Calculated properties

GGA-PBEsol predicts that rhombohedral IrRuSi$_4$ (R$\bar{3}$m) (with the lattice vectors of RuCoSi$_4$) has an average nearest-neighbor distance ⟨d$_{NN}$⟩ of 2.364 Å and a mean distance d$_{avg}$ of the 8 nearest atoms from the Ir site of 2.388 Å.
PBE+D3(BJ) predicts that trigonal Mo$_3$S$_3$Se$_5$W (P3m1) ([0001]–[1$\bar{1}$00] shear strain: +1.5%) has an average nearest-neighbor distance ⟨d$_{NN}$⟩ of 2.476 Å, a minimum first-shell coordination distance d$_{min}$ of Mo of 2.408 Å and a longest Mo–neighbour distance in the first coordination sphere of 2.525 Å.
PBE+D3(BJ) gives orthorhombic tin monoxide (Pmn2$_1$) ([001]–[100] shear strain: +3.6%) an average nearest-neighbor distance ⟨d$_{NN}$⟩ of 2.154 Å, a minimum first-shell coordination distance d$_{min}$ of Sn of 2.154 Å and a longest Sn–neighbour distance in the first coordination sphere of 2.173 Å.
GGA-PBE predicts that rhombohedral CaO$_2$Sn (R3m) (with the lattice vectors of BaSnO$_2$) has an average nearest-neighbor distance ⟨d$_{NN}$⟩ of 2.257 Å and a mean distance d$_{avg}$ of the 4 nearest atoms from the Ca site of 2.524 Å.
GGA-PBEsol gives PbCdSSe (R3m) (+3% biaxial strain in the (11-20) plane, other dimensions held) an average nearest-neighbor distance ⟨d$_{NN}$⟩ of 2.850 Å, a minimum first-shell coordination distance d$_{min}$ of Se of 2.893 Å and a longest Se–neighbour distance in the first coordination sphere of 3.044 Å.
GGA-PBE gives trigonal BaGaGeH (P3m1) (remark: doubtful) an average nearest-neighbor distance ⟨d$_{NN}$⟩ of 2.194 Å.
GGA-PBE gives a 2D form of WMo2ReSe8 an average nearest-neighbor distance ⟨d$_{NN}$⟩ of 2.526 Å, a thickness excluding van der Waals radii of 3.408 Å, a unit-cell edge length a of 3.302 Å, a b-axis length of 11.61 Å and a mean distance d$_{avg}$ of the 3 nearest atoms from the Se site of 2.542 Å.
GGA-PBEsol gives a sheet of HfSnSe2Te2 (-1% biaxial strain in its plane) an average nearest-neighbor distance ⟨d$_{NN}$⟩ of 2.719 Å, a thickness excluding van der Waals radii of 3.436 Å, a minimum first-shell coordination distance d$_{min}$ of Te of 2.894 Å and a longest Te–neighbour distance in the first coordination sphere of 2.941 Å.
GGA-PBEsol predicts that cubic germanium monosulfide (Fm$\bar{3}$m) (with the lattice vectors of GeSe) has an average nearest-neighbor distance ⟨d$_{NN}$⟩ of 2.779 Å and a mean distance d$_{avg}$ of the 6 nearest atoms from the S site of 2.779 Å.
GGA-PBEsol predicts that a 2D sheet of nickel oxide (in-plane strain: -1.5%, biaxial) has an average nearest-neighbor distance ⟨d$_{NN}$⟩ of 1.858 Å, a thickness excluding van der Waals radii of 0.000 Å, a minimum first-shell coordination distance d$_{min}$ of O of 1.858 Å and a longest O–neighbour distance in the first coordination sphere of 1.858 Å.
r²SCAN predicts that hexagonal Mo$_5$N$_7$W$_2$ (P$\bar{6}$m2) (+3% biaxial (0001) strain at constant perpendicular cell length) has an average nearest-neighbor distance ⟨d$_{NN}$⟩ of 2.207 Å, a minimum first-shell coordination distance d$_{min}$ of N of 2.186 Å and a longest N–neighbour distance in the first coordination sphere of 2.273 Å.
GGA-PBEsol gives trigonal Al$_6$CoNiRu (P$\bar{3}$m1) (+2% biaxial (0001) strain at constant perpendicular cell length) an average nearest-neighbor distance ⟨d$_{NN}$⟩ of 2.464 Å, a minimum first-shell coordination distance d$_{min}$ of Ru of 2.509 Å and a longest Ru–neighbour distance in the first coordination sphere of 2.557 Å.
r²SCAN predicts that hexagonal Ag$_2$La (P6/mmm) (with the lattice vectors of LaZn$_2$) has an average nearest-neighbor distance ⟨d$_{NN}$⟩ of 2.852 Å and a mean distance d$_{avg}$ of the 3 nearest atoms from the Ag site of 2.655 Å.
GGA-PBEsol gives CaZn2P2 (P-3m1) (+2% biaxial strain in the (0001) plane, other dimensions held) an average nearest-neighbor distance ⟨d$_{NN}$⟩ of 2.546 Å, a minimum first-shell coordination distance d$_{min}$ of Ca of 2.939 Å and a longest Ca–neighbour distance in the first coordination sphere of 2.939 Å.
GGA-PBE predicts that hexagonal RuSnTi (P6$_3$mc) (with the lattice vectors of CuTiSn) has an average nearest-neighbor distance ⟨d$_{NN}$⟩ of 2.643 Å and a mean distance d$_{avg}$ of the 11 nearest atoms from the Ru site of 2.881 Å.
GGA-PBEsol predicts that Sr2TiN2Br2 (I4/mmm) (+1.6% uniaxial strain along [001], other dimensions held) has an average nearest-neighbor distance ⟨d$_{NN}$⟩ of 2.433 Å, a minimum first-shell coordination distance d$_{min}$ of N of 2.054 Å and a longest N–neighbour distance in the first coordination sphere of 2.054 Å.
PBE+D3(BJ) predicts that MgZnCl4 (P2/m) (on the lattice of MgCdCl4) has an average nearest-neighbor distance ⟨d$_{NN}$⟩ of 2.523 Å and a mean distance d$_{avg}$ of the 6 nearest atoms from the Zn site of 2.520 Å.
GGA-PBE predicts that Mg14CdSb (P-6m2) (remark: doubtful: the k-mesh, or the interpolation on it, may be too coarse) has an average nearest-neighbor distance ⟨d$_{NN}$⟩ of 3.150 Å, a unit-cell edge length a of 6.391 Å and a unit cell dimension c of 10.28 Å.
GGA-PBE predicts that orthorhombic MoTi (Cmmm) (uniaxially strained by +1% along [010], zero transverse strain) has an average nearest-neighbor distance ⟨d$_{NN}$⟩ of 2.674 Å, a minimum first-shell coordination distance d$_{min}$ of Ti of 2.674 Å and a longest Ti–neighbour distance in the first coordination sphere of 3.192 Å.
GGA-PBE predicts that rhombohedral GaIn$_3$O$_6$ (R3) ([0001]–[11$\bar{2}$0] shear strain: +1.12%) has an average nearest-neighbor distance ⟨d$_{NN}$⟩ of 2.076 Å, a minimum first-shell coordination distance d$_{min}$ of O of 1.992 Å and a longest O–neighbour distance in the first coordination sphere of 2.326 Å.
GGA-PBE gives Bi2RuFeO6 (R3) (-4.5% biaxial strain in the (0001) plane, other dimensions held) an average nearest-neighbor distance ⟨d$_{NN}$⟩ of 2.037 Å, a minimum first-shell coordination distance d$_{min}$ of Fe of 1.936 Å and a longest Fe–neighbour distance in the first coordination sphere of 2.049 Å.
GGA-PBEsol gives CdHgS2 (P-4m2) (on the lattice of CdHgSe2) an average nearest-neighbor distance ⟨d$_{NN}$⟩ of 2.638 Å and a mean distance d$_{avg}$ of the 4 nearest atoms from the S site of 2.646 Å.
GGA-PBEsol gives monoclinic Cd$_3$MgTe$_4$ (Cm) (+2.4% biaxial (010) strain at constant perpendicular cell length) an average nearest-neighbor distance ⟨d$_{NN}$⟩ of 2.836 Å, a minimum first-shell coordination distance d$_{min}$ of Cd of 2.839 Å and a longest Cd–neighbour distance in the first coordination sphere of 2.859 Å.
GGA-PBE gives cubic CdS$_2$ (Pa$\bar{3}$) (with the lattice vectors of ZnS$_2$) an average nearest-neighbor distance ⟨d$_{NN}$⟩ of 2.205 Å and a mean distance d$_{avg}$ of the 6 nearest atoms from the Cd site of 2.551 Å.